First-principles data

Crystal  System  Theory  Remark  Result
CH<sub>3</sub>CHC(O)CHCHCHCH* + O* → CH<sub>2</sub>CHC(O)CHCHCHCH* + OH* on Ni(111)  -  optB88-vdW//rev-vdW-DF2  not checked against measurements; close to its periodic image, so may depend on the cell's size  reaction energy at infinite separation of the adsorbed species 0.01 eV
the reaction cyclo[CH2CH2CH2CHCH]* → cyclo[CH2CH2CHCHCH]* + H* on Mo(110)  -  rev-vdW-DF2  not checked against measurements  reaction energy at infinite separation of the adsorbed species -0.28 eV
the reaction CH2CHCHCH2O* + O* → CH2CHCHCHO* + OH* on Rh(211)  -  optB88-vdW//rev-vdW-DF2  not checked against measurements  reaction energy at infinite separation of the adsorbed species -0.86 eV
dissociation of adsorbed CHCC into adsorbed CH and C2 on the Si-terminated CoSi<sub>2</sub>(111) surface  -  rev-vdW-DF2  not checked against measurements  reaction energy at infinite separation of the adsorbed species 0.94 eV
cleavage of hydrogen from surface-bound CH<sub>3</sub>NH<sub>2</sub>, with CH<sub>2</sub>NH<sub>2</sub> and H both staying adsorbed, on θ-CuAl<sub>2</sub>(001) terminated by aluminum  -  r²SCAN+rVV10//rev-vdW-DF2  not checked against measurements  reaction energy at infinite separation of the adsorbed species 0.40 eV
reaction Ta(N(CH3)2)(NH3)* → Ta(HN(CH3)2)(NH2)* on N-terminated ε-TaN(10-11)  -  RPBE//rev-vdW-DF2  this method puts whole depositions too far uphill  reaction energy at infinite separation of the adsorbed species -0.22 eV
scission of CH<sub>2</sub>CHCCH* into CH<sub>2</sub>CHCC* and H* on the (011) face of PtSi terminated by Si (axes b < a < c)  -  RPBE//rev-vdW-DF2  not checked against measurements; the surface itself rearranges  reaction energy at infinite separation of the adsorbed species 0.86 eV
a-TiO<sub>2</sub> with a surface OH coverage of 4.1 per nm²  reaction O-H* + MoO2Br2 → O-MoOBr2(OH)*, 1.46 nm² cell  optB88-vdW//r²SCAN+rVV10  not checked against measurements; one patch of a glass that a learned potential made  ΔE<sub>rxn</sub> (separated reactants → adsorbed products) -1.11 eV
a-Ta<sub>2</sub>O<sub>5</sub> with a surface OH coverage of 4.7 per nm²  reaction [C2H3O2]* + MoO2Cl2 → Cl* + [C2H3O2]MoO2Cl* at a full inhibitor layer of acetic acid (bound by AcOH + OH* → C2H3O2* + H2O; 3.9 per nm²), less one molecule per cell,, 1.27 nm² cell  r²SCAN+rVV10  not checked against measurements; in the adsorbed product the ligand only bridges to the surface; one patch of a glass that a learned potential made; the slab has a lower form  ΔE<sub>rxn</sub> (separated reactants → adsorbed products) -1.27 eV
elementary step BHCl<sub>2</sub>* + * → BCl<sub>2</sub>* + H* on Cu(111)  -  optB88-vdW//rev-vdW-DF2  not checked against measurements  reaction energy at infinite separation of the adsorbed species 0.28 eV
amorphous Si3N4 with 4.3 NH2 and 4.3 NH per nm²  reaction Ru(tmm)(CO)3 → Ru(tmm)(CO)2* + CO (Ru(tmm)(CO)3 = tricarbonyl(trimethylenemethane)ruthenium) at a full inhibitor layer of trichloro(propyl)silane (bound by Si(nPr)Cl3 + H* → SiC3H7Cl2* + HCl; 2.6 per nm²), 1.16 nm² cell  optB88-vdW//r²SCAN+rVV10  not checked against measurements; its edge-sharing tetrahedra may be unusually reactive; one patch of a glass that a learned potential made; the slab has a lower form  ΔE<sub>rxn</sub> (separated reactants → adsorbed products) 0.95 eV; reaction energy between isolated reactants and isolated products 1.18 eV
a-Al<sub>2</sub>O<sub>3</sub> with a surface OH coverage of 7.2 per nm²  reaction C6H5S* + H* → PhSH at a full inhibitor layer of benzenethiol (bound by PhSH + OH* → C6H5S* + H2O; 2.7 per nm²), 1.11 nm² cell  rev-vdW-DF2//r²SCAN+rVV10  r2SCAN+rVV10 missed its lab check on layers' densities and losses; one patch of a glass that a learned potential made; other bonds change too; the reference surface relaxed to a lower form; the slab has a lower form  energy of reaction to the separated products 0.52 eV; product desorption energy 0.69 eV
the reaction HCN* → CN* + H* on Co(0001)  -  optB88-vdW//rev-vdW-DF2  not checked against measurements  reaction energy at infinite separation of the adsorbed species 0.03 eV
SiCl<sub>3</sub>N(CH<sub>3</sub>)<sub>2</sub>* decomposition to SiCl<sub>2</sub>N(CH<sub>3</sub>)<sub>2</sub>* + Cl* on the Si termination of C49-TiSi<sub>2</sub>(021) in the a < c < b cell setting  -  r²SCAN+rVV10//rev-vdW-DF2  not checked against measurements  reaction energy at infinite separation of the adsorbed species -1.03 eV
clean Si(001)-(2×1) with rebonded SB steps  reaction SnH4(g) → SnH3* + H* (dissociative adsorption) at two neighbouring rebonded atoms at a step's foot (bare Si and bare Si), 4.73 nm² cell  HSE06-D3(BJ)//r²SCAN+rVV10  not checked against measurements; a structure isn't fully relaxed; the steps were kept buckled, though a level form with spins is lower in some methods  E<sub>rxn</sub> (product vs. separated reactants) -2.83 eV
RuO<sub>3</sub>(ads) → RuO<sub>2</sub>(ads) + O(ads) on Al-terminated RuAl(100)  -  r²SCAN+rVV10//rev-vdW-DF2  this method puts whole depositions too far uphill  reaction energy at infinite separation of the adsorbed species -1.06 eV